defect complex of an oxygen vacancy and an added nitrogen atom near the a-Al2O3/a-InGaZnO4 heterointerface, within non-crystalline InGaZnO4, 0.2 Å from interface no. 1 by TASK (remark: one site in one model; shallow levels aren't counted; the defect moves or rebonds away from this site; includes a wider rearrangement of the stack; a more oxidized form may be more stable; its depth differs with its charge) => stable charge with the Fermi level at the VBM of amorphous InGaZnO4 5 e
an O vacancy with added S near the interface of amorphous SiO2 on amorphous InGaZnO4, 6.4 Å into the amorphous InGaZnO4 from interface 1 by HSE06 (remark: one site in one model; shallow levels aren't counted; the passivant doesn't stay bonded at the defect; includes a wider rearrangement of the stack; a more oxidized form may be more stable) => stable charge with the Fermi level at the VBM of amorphous InGaZnO4 6 e, stable charge with the Fermi level at the CBM of amorphous InGaZnO4 0.00 e
oxygen vacancy (V_O) with adjacent aluminum-for-hafnium substitution (2 Al for 2 Hf) near the interface of amorphous InGaZnO4 with amorphous HfO2, within non-crystalline HfO2, 0.0 Å from interface no. 1 by r2SCAN (remark: one site in one model; shallow levels aren't counted; the defect moves or rebonds away from this site; includes a wider rearrangement of the stack) => stable charge with the Fermi level at the VBM of amorphous InGaZnO4 2 e, stable charge with the Fermi level at the CBM of amorphous InGaZnO4 0.00 e